BSi$_{2}$P(110) surface (space group I$\bar{4}$2d, tetragonal), 12.3 Å film by r2SCAN+D4 => surface energy 2.06 J/m^2
SrMgSi(100) surface (space group Pnma, orthorhombic), 15.5 Å film by DFT (PBEsol) => surface energy 1.18 J/m^2
CsPbAs (space group R3m), (010) surface, 19.6 Å film by r2SCAN+rVV10 => surface energy 0.43 J/m^2
rutile titanium(IV) oxide(110) surface (space group P4$_{2}$/mnm, tetragonal), 13.0 Å film by SCAN (remark: doubtful: it includes the strain energy of another functional's geometry) => surface energy 0.69 J/m^2; vs experiment: TiO2 (rutile, P42/mnm): mean surface energy 2.2 J/m² (anhydrous surface)
Ti$_{4}$SbN$_{2}$S(11$\bar{2}$0) surface (space group P$\bar{6}$m2, hexagonal), 4.8 Å film by PET-MAD-S 1.6 (machine-learned potential) => surface energy 1.67 J/m^2
Ba$_{2}$AgIn$_{2}$(010) surface (space group C2/m, monoclinic), 10.4 Å film by HSE06 hybrid DFT (remark: doubtful: it includes the strain energy of another functional's geometry) => surface energy 0.58 J/m^2
HfTi3Ga2 (space group Pmc21), (010) surface, 8.3 Å film by PET-OMAD-S (machine-learned potential) => surface energy 2.05 J/m^2
MgY2S3 (space group I4/mmm), (110) surface, 10.7 Å film by MACE-MPA-0 (machine-learned potential) => surface energy 0.45 J/m^2
Co$_{3}$Cu$_{5}$(11$\bar{2}$0) surface (space group R$\bar{3}$m, rhombohedral), 4.9 Å film by MACE-MPA-0 (machine-learned potential) => surface energy 1.81 J/m^2
In2AlN3 (space group P-3m1), (10-10) surface, 13.6 Å film by BLYP (remark: doubtful: it includes the strain energy of another functional's geometry) => surface energy 1.21 J/m^2
Ag$_{2}$Te$_{2}$Se(010) surface (space group C2/m, monoclinic), 8.2 Å film by r2SCAN meta-GGA (remark: doubtful: it includes the strain energy of another functional's geometry) => surface energy 0.40 J/m^2
Y$_{2}$Pd$_{2}$In(100) surface (space group P4/mbm, tetragonal), 15.3 Å film by optB86b-vdW (remark: doubtful: it includes the strain energy of another functional's geometry) => surface energy 1.53 J/m^2